Simulation summary

Compound	Case	Method	Remark	Result
the aqueous cleavage of the Al-O bond of [Al(OH)3-OSi(OH)3]⁻ (a cluster model of a silicate of Al) by F⁻	3 further explicit waters, etchant at 1 mol/L, a path on which the metal first binds the new group	ωB97M-V/SMD//B3LYP-D4	this method missed its lab check; the change with temperature is unreliable; continuum solvation is poor at so high a charge; the metal has fewer neighbors than in many solids, so may react far more easily than its film; the metal may hold too few waters; ωB97M-V's barriers on metals are below measured ones; forms with a further bridge, which can be much lower, were left out	maximum Gibbs energy rise from the reactants or any minimum to a later transition state at 80 °C 63.9 kJ/mol; common logarithm of the transition-state theory (TST) rate per bond per second in 1 molar etchant at 80 °C 3.4
the aqueous cleavage of the Si-O bond of SiF2-O in the ring SiF2O(SiH2O)4 (a cluster model of SiO2) by water	3 further explicit waters, in pure water, associative path	ωB97M-V/SMD//B3LYP-D4	this method missed its lab check; the change with temperature is unreliable	maximum Gibbs energy rise from the reactants or any minimum to a later transition state at 80 °C 51.0 kJ/mol; log10 of the per-bond transition state theory rate in s⁻¹ at 80 °C in pure H2O 5.3; maximum Gibbs energy rise from the reactants or any minimum to a later transition state at 160 °C 65.5 kJ/mol; log10 of the per-bond transition state theory rate in s⁻¹ at 160 °C in pure H2O 5.1
the aqueous cleavage of the As-O bond of As(OH)2-OAs(OH)2 (a cluster model of the native oxide of a III-V compound of As) by HF2⁻	3 further explicit waters, etchant at 1 mol/L, direct path with no adduct	ωB97M-V/SMD//B3LYP-D4	this method missed its lab check; the change with temperature is unreliable	maximum Gibbs energy rise from the reactants or any minimum to a later transition state at 80 °C 69.1 kJ/mol; common logarithm of the transition-state theory (TST) rate per bond per second in 1 molar etchant at 80 °C 2.6
the aqueous cleavage of the Si-Ge bond of Si(GeH3)3-GeH3 (a cluster model of SiGe) by HF	3 further explicit waters, etchant at 1 mol/L, associative path	ωB97M-V/SMD//B3LYP-D4	this method missed its lab check; the change with temperature is unreliable; rough, as its top isn't a saddle; ωB97M-V's barriers for Ge and SiGe are far above those from measured etch rates	maximum Gibbs energy rise from the reactants or any minimum to a later transition state at 80 °C 132.9 kJ/mol; common logarithm of the transition-state theory (TST) rate per bond per second in 1 molar etchant at 80 °C -6.8
F⁻-induced Ge–Si bond scission in the SiGe model cluster Ge(SiH3)(OH)2-SiH3 in water	6 further explicit waters, etchant at 1 mol/L, direct path with no adduct	ωB97M-V/SMD//B3LYP-D4	this method missed its lab check; the change with temperature is unreliable; ωB97M-V's barriers for Ge and SiGe are far above those from measured etch rates	maximum Gibbs energy rise from the reactants or any minimum to a later transition state at 80 °C 130.1 kJ/mol; common logarithm of the transition-state theory (TST) rate per bond per second in 1 molar etchant at 80 °C -6.4
reaction of HF(aq) with the low-k SiOCH model cluster Si(OH)2F-CH3 that cleaves the Si–C bond	3 further explicit waters, etchant at 1 mol/L, associative path	ωB97M-V/SMD//B3LYP-D4	this method missed its lab check; the change with temperature is unreliable	maximum Gibbs energy rise from the reactants or any minimum to a later transition state at 80 °C 160.3 kJ/mol; common logarithm of the transition-state theory (TST) rate per bond per second in 1 molar etchant at 80 °C -10.8
H2SO4-facilitated splitting of the Si–N linkage of Si(NH2)2(OH)-NHSiH3 (a molecular model of silicon nitride) by water in aqueous media	3 further explicit waters, etchant at 1 mol/L, its parts already together, associative path	ωB97M-V/SMD//B3LYP-D4	this method missed its lab check; the change with temperature is unreliable; probably overstates the barrier, as another protonated group would leave first; ωB97M-V's Si-N barriers are far below those from measured etch rates	maximum Gibbs energy rise from the reactants or any minimum to a later transition state at 80 °C 41.9 kJ/mol; log10(k_Eyring/s⁻¹) per bond at 80 °C with 1 mol/L pre-associated etchant 6.7; maximum Gibbs energy rise from the reactants or any minimum to a later transition state at 160 °C 41.6 kJ/mol; log10(k_Eyring/s⁻¹) per bond at 160 °C with 1 mol/L pre-associated etchant 7.9
OH⁻-mediated Si–O bond scission in the SiO2 model cluster Si(OH)3-OSiH3 in water	1 further explicit water, etchant at 1 mol/L, associative path	ωB97M-V/SMD//B3LYP-D4	this method missed its lab check; the change with temperature is unreliable; with so few waters the separated reactants lie too high, so the etchant seems too reactive	maximum Gibbs energy rise from the reactants or any minimum to a later transition state at 80 °C 49.8 kJ/mol; common logarithm of the transition-state theory (TST) rate per bond per second in 1 molar etchant at 80 °C 5.5
aqueous oxidation of the Si-Si bond of Si(SiH3)F2-SiH3 (a cluster model of silicon) by peracetic acid with HF	3 further explicit waters, etchant at 1 mol/L, its parts already together, multistep oxidation	ωB97M-V/SMD//B3LYP-D4	this method missed its lab check; the change with temperature is unreliable	maximum Gibbs energy rise from the reactants or any minimum to a later transition state at 80 °C 68.5 kJ/mol; log10(k_Eyring/s⁻¹) per bond at 80 °C with 1 mol/L pre-associated etchant 2.7
OH⁻-mediated Ge–O bond scission in the GeO2 model cluster GeCl3-OGeH3 in water	3 further explicit waters, etchant at 1 mol/L, associative path	ωB97M-V/SMD//B3LYP-D4	this method missed its lab check; the change with temperature is unreliable	maximum Gibbs energy rise from the reactants or any minimum to a later transition state at 80 °C 54.9 kJ/mol; common logarithm of the transition-state theory (TST) rate per bond per second in 1 molar etchant at 80 °C 4.7
the aqueous oxidation of the Ge-H bond of Ge(GeH3)3-H (a cluster model of germanium) by H2O2	3 further explicit waters, etchant at 1 mol/L, one-step oxidation	ωB97M-V/SMD//B3LYP-D4	this method missed its lab check; the change with temperature is unreliable; B3LYP-D4 and ωB97M-V disagree, so the saddle may be misplaced; probably too high, as this functional overestimates saddles with a long O-O bond; ωB97M-V's barriers for Ge and SiGe are far above those from measured etch rates	maximum Gibbs energy rise from the reactants or any minimum to a later transition state at 80 °C 161.6 kJ/mol; common logarithm of the transition-state theory (TST) rate per bond per second in 1 molar etchant at 80 °C -11.0
the aqueous oxidation of the Ge-H bond of Ge(GeH3)3-H (a cluster model of germanium) by peracetic acid	3 further explicit waters, etchant at 1 mol/L, one-step oxidation	ωB97M-V/SMD//B3LYP-D4	this method missed its lab check; the change with temperature is unreliable; B3LYP-D4 and ωB97M-V disagree, so the saddle may be misplaced; probably too high, as this functional overestimates saddles with a long O-O bond; ωB97M-V's barriers for Ge and SiGe are far above those from measured etch rates	maximum Gibbs energy rise from the reactants or any minimum to a later transition state at 80 °C 127.1 kJ/mol; common logarithm of the transition-state theory (TST) rate per bond per second in 1 molar etchant at 80 °C -5.9